Simulation summary

## monoclinic HfO2, Hf-site B, net spin 1 μB at charge 0 and 0 μB at charge -1
DD-r²SCAN results
remark: it has rearranged away from the named sites; the host also self-traps holes; from an extrapolated curve; such barriers missed their lab check, and real ones can be far lower
classical capture barrier from the configuration-coordinate curves (hole capture at charge -1): 0.00 eV
Marcus capture barrier (hole capture at charge -1): 0.00 eV